crystal, symmetry, method, result
Tl₂Rh₂US₆, C2/m, r2SCAN shifted to the HSE06 gap, refractive index at 589 nm (at 21° from a) 3.08; refractive index at 589 nm (at 29° from c) 3.42; refractive index at 589 nm (at 25° from b) 3.50
Mg₂WB₆, P6/mmm, r²SCAN, elastic constant (C11) 550 GPa; elastic constant (C12) 81.1 GPa; elastic constant (C13) 70.2 GPa; elastic constant (C33) 410 GPa; elastic constant (C44) 168 GPa
Na₂CaVCl₆, R3, r2SCAN+U, volume 24.2 Å³/atom
Rb3Ti2Br9, Cmc21, r2SCAN+U+rVV10, other spins edge below the valence band top 1.04 eV; other spins edge above the conduction band bottom 0.51 eV
Au₈In₃Ga₂, C2/m, r²SCAN, interband ε2 (0.5 eV) 134; interband ε2 (0.75 eV) 91; interband ε2 (1 eV) 54; interband ε2 (1.25 eV) 36; interband ε2 (1.5 eV) 29; interband ε2 (2 eV) 19
Sr₂CuNpO₆, C2/m, HSE, calculated least direct gap 3.16 eV
NiRuTe4, P21/c, r²SCAN, mean Bader basin volume (Ni) 13.4 Å³; mean Bader basin volume (Ru) 17.7 Å³; mean Bader basin volume (Te) 26.3 Å³
CaPd₂In₅, Immm, r²SCAN, absorption of a small sphere in water (400 to 700 nm) 17 μm²/μm³; absorption of a small sphere in water (700 to 1350 nm) 3.6 μm²/μm³